First-principles data

[GW (G0W0 from PBE)] monoclinic GaInO3 (gallium indium oxide) (Cm): calculated band gap = 2.79 eV [measured: GaInO3 (β-Ga2O3 type, C2/m): band gap = 3.3 eV (approximate)]
[PBE] AuCu3-type ScIn3 (Pm-3m), (111) plane strained biaxially by -0.5%: calculated band gap = 0.00 eV